Formula  Space group  System  Theory  Computed electronic band gap [eV]  observed
GaAs  Cmc21  -  HSE  1.28  GaAs (phase not stated): band gap 1.42 eV (298 K, direct, intrinsic)
Ba3Mg3Sb2AsH3  R3  -  HSE  2.31  -
B5PAsSb3  R3m  +1.5% biaxial strain in the (10-10) plane, other dimensions held  B3LYP  1.70  -
InGa$_2$P$_2$As  #119  at a pressure of 1.5 GPa  evGW0@r²SCAN  1.85  -